Computed values

| Formula | Case | Method | Remark | Transition level above valence band of Ge (-3/-4) [eV] |
|---|---|---|---|---|
| near-interfacial V_Ge center in a GeO2-on-Ge(001) stack | 2.1 Å on the Ge side of interface 1, site bonded to 4 Ge atoms | HISS | one site in one model; one charge is only metastable; includes a wider rearrangement of the stack; its rebonding leaves an atom further out short of a bond; not converged with the cell's size; the same calculation in HSE06 missed its lab check | 0.94 |